Computed values

optB88-vdW run on PbSnSi₂Ge₄ (space group I-4) (remark: doubtful: it includes the strain energy of another functional's geometry) finished: energy of mixing from SnSi3Ge4 and SnPb3Ge4 in the I-42m structure = 12.52 meV/atom